Calculated properties

Task: estimate the r2SCAN result for CuGeC [P3].
Answer: ρ 5.56 g/cm^3, energy above the convex hull of competing phases 67 meV per atom, atomisation energy per atom 5.06 eV per atom and DOS at the Fermi level 0.12 per eV per atom

Q: What does r2SCAN give for ZrNb₂O₅ [I4̄m2]?
A: The ρ is 5.67 g/cm^3, the energy above the convex hull of competing phases is 89 meV per atom, the atomisation energy per atom is 7.03 eV per atom and the DOS at the Fermi level is 0.14 per eV per atom.

Experiment gives MoGe2 (I4/mmm) a density of 8.91 g/cm³ (β, MoSi2 type, X-ray).
Task: estimate the r2SCAN result for tetragonal molybdenum digermanide.
Answer: ρ 8.88 g/cm^3, atomisation energy per atom 4.56 eV per atom and DOS at the Fermi level 0.116 per eV per atom

Q: What does r²SCAN+rVV10 give for Ta₂SiO₇ [P2₁]?
A: The ρ is 6.32 g/cm^3, the energy above the convex hull of competing phases is 24 meV per atom and the atomisation energy per atom is 7.23 eV per atom.

Q: What does r²SCAN+U give for Li5Mn7O16 [P2/m]?
A: The ρ is 4.13 g/cm^3 and the energy above the convex hull of competing phases is 20 meV per atom.

Q: What does r2SCAN give for Li2Fe3N3 [Cmcm]?
A: The ρ is 4.68 g/cm^3, the energy above the convex hull of competing phases is 76 meV per atom and the atomisation energy per atom is 4.22 eV per atom.

Q: What does r²SCAN+U give for NiWSiO₆ [I4₁/amd]?
A: The ρ is 6.19 g/cm^3 and the energy above the convex hull of competing phases is 169 meV per atom.

Q: What does PBEsol give for MgNi₃Pd₄ [P4/mmm]?
A: The ρ is 9.85 g/cm^3, the energy above the convex hull of competing phases is 44 meV per atom and the DOS at the Fermi level is 1.27 per eV per atom.

Task: estimate the r²SCAN+rVV10 result for SnIrS4 [Pm].
Answer: ρ 6.24 g/cm^3, energy above the convex hull of competing phases 94 meV per atom and atomisation energy per atom 4.33 eV per atom

Q: What does r²SCAN+rVV10 give for K₄Ag₁₈Te₁₁ [Fm3̄m]?
A: The ρ is 7.14 g/cm^3, the energy above the convex hull of competing phases is -9 meV per atom, the atomisation energy per atom is 3.02 eV per atom and the DOS at the Fermi level is 0.02 per eV per atom.

Task: estimate the r2SCAN result for CuScO [P1̄].
Answer: ρ 5.28 g/cm^3, energy above the convex hull of competing phases 97 meV per atom, atomisation energy per atom 5.73 eV per atom and DOS at the Fermi level 0.24 per eV per atom

Q: What does r2SCAN give for MgAl₂SiO₆ [Pnma]?
A: The ρ is 3.64 g/cm^3, the energy above the convex hull of competing phases is 34 meV per atom and the atomisation energy per atom is 6.22 eV per atom.

Task: estimate the r²SCAN+rVV10 result for WFeBi₂ [Pm].
Answer: ρ 11.44 g/cm^3, energy above the convex hull of competing phases 91 meV per atom, atomisation energy per atom 4.51 eV per atom and DOS at the Fermi level 0.43 per eV per atom

Q: What does r²SCAN+U give for Ca₂TiF₆ [Immm]?
A: The ρ is 3.51 g/cm^3 and the energy above the convex hull of competing phases is 10 meV per atom.

Q: What does r²SCAN+U give for AgCo₅O₈ [I4̄m2]?
A: The ρ is 6.41 g/cm^3 and the energy above the convex hull of competing phases is 85 meV per atom.

Task: estimate the r2SCAN result for K3BaNb2Mo2O12 [Fdd2].
Answer: ρ 5.38 g/cm^3, energy above the convex hull of competing phases 10 meV per atom, atomisation energy per atom 5.75 eV per atom and DOS at the Fermi level 0.06 per eV per atom

Task: estimate the r2SCAN result for ZnMn₂S₃ [Cmc2₁].
Answer: ρ 3.61 g/cm^3, energy above the convex hull of competing phases 12 meV per atom and atomisation energy per atom 3.86 eV per atom

As measured, Co2B (I4/mcm) has a density of 8100 kg/m³.
Task: estimate the r2SCAN result for dicobalt boride (Co₂B) [Pnma].
Answer: ρ 8.20 g/cm^3, energy above the convex hull of competing phases 104 meV per atom, atomisation energy per atom 5.30 eV per atom and DOS at the Fermi level 0.83 per eV per atom

In experiments on Ca(BH4)2 (phase not stated), the density is 1.069 g/cm³.
Q: What does r2SCAN give for calcium borohydride (Ca(BH₄)₂) [P4₂/m]?
A: The ρ is 1.19 g/cm^3, the energy above the convex hull of competing phases is 9 meV per atom and the atomisation energy per atom is 3.40 eV per atom.

Task: estimate the r²SCAN+rVV10 result for ZnAl₂SnO₆ [Cm].
Answer: ρ 5.42 g/cm^3, energy above the convex hull of competing phases 64 meV per atom and atomisation energy per atom 5.56 eV per atom

Q: What does r²SCAN+rVV10 give for Bi₂IrO₅ [Pm]?
A: The ρ is 10.52 g/cm^3, the energy above the convex hull of competing phases is 39 meV per atom, the atomisation energy per atom is 4.55 eV per atom and the DOS at the Fermi level is 0.27 per eV per atom.

Task: estimate the r2SCAN result for ordered K₀.₅Li₀.₅O [P2₁/m].
Answer: ρ 2.42 g/cm^3, energy above the convex hull of competing phases 16 meV per atom and atomisation energy per atom 3.41 eV per atom

Task: estimate the r²SCAN+U result for Na3MnO4 [Pmn21].
Answer: ρ 2.68 g/cm^3 and energy above the convex hull of competing phases 1 meV per atom

Task: estimate the r2SCAN result for NbV₂C [Cmcm].
Answer: ρ 7.25 g/cm^3, energy above the convex hull of competing phases 27 meV per atom, atomisation energy per atom 6.27 eV per atom and DOS at the Fermi level 0.43 per eV per atom

Task: estimate the r2SCAN result for Mn₉Si₇N₁₆ [P4̄].
Answer: ρ 4.47 g/cm^3, energy above the convex hull of competing phases 30 meV per atom, atomisation energy per atom 5.28 eV per atom and DOS at the Fermi level 0.04 per eV per atom

Task: estimate the r²SCAN+rVV10 result for AlNbIrTe5 [P1].
Answer: ρ 6.89 g/cm^3, energy above the convex hull of competing phases 76 meV per atom, atomisation energy per atom 4.26 eV per atom and DOS at the Fermi level 0.09 per eV per atom

Task: estimate the r²SCAN+U result for CoPd₂ZrO₆ [P6₃/mcm].
Answer: ρ 6.17 g/cm^3 and energy above the convex hull of competing phases 349 meV per atom

Task: estimate the r2SCAN result for NiPd₇Te [Amm2].
Answer: ρ 10.66 g/cm^3, energy above the convex hull of competing phases 38 meV per atom, atomisation energy per atom 4.07 eV per atom and DOS at the Fermi level 0.52 per eV per atom

Q: What does r²SCAN+rVV10 give for WSe₅ [R3m]?
A: The ρ is 7.17 g/cm^3, the energy above the convex hull of competing phases is 182 meV per atom and the atomisation energy per atom is 3.78 eV per atom.

Task: estimate the r2SCAN result for ScMoN₂ [R3̄m].
Answer: ρ 6.69 g/cm^3, atomisation energy per atom 6.05 eV per atom and DOS at the Fermi level 0.456 per eV per atom

As measured, CrB (I41/amd) has a density of 6.14 g/cm³ (tetragonal, theoretical density).
Q: What does r2SCAN give for tetragonal chromium monoboride?
A: The ρ is 6.33 g/cm^3, the energy above the convex hull of competing phases is -60 meV per atom, the atomisation energy per atom is 5.26 eV per atom and the DOS at the Fermi level is 0.47 per eV per atom.

In the lab, CdGeAs2 (amorphous) shows a density of 5.35 g/cm³ (melt-quenched glass).
Q: What does r2SCAN give for CdGeAs2 [P-4m2]?
A: The ρ is 5.48 g/cm^3, the energy above the convex hull of competing phases is 71 meV per atom, the atomisation energy per atom is 2.75 eV per atom and the DOS at the Fermi level is 0.09 per eV per atom.